Formula, Symmetry, Case, Theory, Remark, Computed band gap [eV]
SrCaO2, P4/mmm, "(110) surface, slab thickness = 7.4 Å", HSE, -, 3.57
Cs4Pb3GeSb4, Cm, -, GGA-PBEsol, -, 0.25
SrPtO3, R-3, "(11-20) surface, slab thickness = 11.1 Å", HSE, -, 2.24
WPdSi, Pnma, -, r²SCAN, doubtful: it relaxed to a cell whose proportions differ from the given one's by over 8%, 0.00
Mg2CdO3, Cc, -, HISS, -, 4.06
Al3InGe4O14, R-3m, -, RS-DDH, -, 4.66
CsRbSb2S4, C2, -, r²SCAN+D4+SOC, -, 2.05
TaWMo2P4, P3m1, "(11-20) surface, slab thickness = 4.8 Å", HSE, -, 0.00
CaYS2, C2/m, -, GGA-PBEsol, -, 0.00
RhNiCuZn, F-43m, "(110) surface, slab thickness = 6.1 Å", DFT-LDA, -, 0.00
Ru2CoCuAl2, P4/mmm, "(101) surface, slab thickness = 8.3 Å", SG4, -, 0.00
PrCo2Si2, I4/mmm, -, HSE, -, 0.00
V3Ru, Fm-3m, "(110) surface, slab thickness = 6.3 Å", HSE, -, 0.00
Rb2H2Te, C2/c, "(010) surface, 5.9 Å film", DFT-LDA, -, 2.05
NbMo2, Fd-3m, -, r²SCAN, -, 0.00
MgPbSnS3, P3m1, "(11-20) surface, slab thickness = 7.9 Å", DFT-LDA, -, 1.26